Computed values

| Compound | Symmetry | System | Functional | Theoretical direct band gap [eV] |
|---|---|---|---|---|
| GeSi2N4 | P21/m | (001) plane strained biaxially by +1.6%, remaining dimensions unchanged | PBEsol+D3(BJ) | 3.319 |
| La2ScInO6 | P21/c | - | r²SCANh | 5.850 |
| Ca2PbSnO6 | C2/m | - | HSE06@PBE | 2.209 |
| Sc3Al2N5 | I4/mmm | - | DFT (PBEsol) | 0.188 |